Computed values

Crystal; Case; Method; Remark; Cl–Ir bond length to the surface [Å]; Height above the topmost non-hydrogen atom of the adsorbate-free surface [Å]
Ir(111) surface with a 1/4 ML (2×2) oxygen overlayer in fcc hollow sites; "Cl atom (bonded to Ir of the surface; one of 3 alike) of reacted SnCl4 (split into ClSn (on Ir) and 3 × Cl (on Ir)), coverage 0.98 × 10¹⁴ cm⁻²"; r²SCAN+rVV10; other products may be lower; 2.37; 1.2